{"compound": "Ba3Zr2PbO9", "space_group": "P-3m1, no. 164", "method": "r2SCAN meta-GGA", "calculated smallest direct gap [eV]": 3.603}
{"compound": "Ag2CuAsS4", "space_group": "I-4, no. 82", "method": "DFT-LDA", "remark": "doubtful: it includes the strain energy of another functional's geometry", "formation energy per atom [eV atom⁻¹]": -0.17}
{"compound": "CaAg2S2", "space_group": "P-3m1", "method": "PET-MAD-S 1.6 (machine-learned potential)", "G_VRH [GPa]": 21.69, "Young's modulus (Voigt–Reuss–Hill average) [GPa]": 58.20, "elastic modulus C11 [GPa]": 93.55, "elastic modulus C12 [GPa]": 50.62, "elastic modulus C13 [GPa]": 45.31, "elastic modulus C33 [GPa]": 84.33}
{"compound": "Ca2C3", "space_group": "Pnnm, no. 58", "method": "DD-RSH-CAM+SOC", "calculated smallest direct gap [eV]": 3.201}